HSE06 on r2SCAN geometries predicts that an O atom (bonded to 1 In and 2 Ga; to 1 In, 1 Ga and 2 Zn without the defect; 2.53 Å from the defect) at interstitial H (charge -1; as a hydroxyl; nearest metals Ga at 2.4 Å, In at 2.4 Å, Zn at 2.4 Å, In at 2.7 Å and Ga at 3.4 Å) in amorphous InGaZnO4 cooled from the melt at 3 K/ps (remark: such values missed their lab check; a learned potential made the glass; metals trap two of the electrons, and in HSE06 such forms are almost never as stable as charge +1; includes a lasting rearrangement of the glass) has an oxygen-17 quadrupolar coupling C_Q of 5.44 MHz.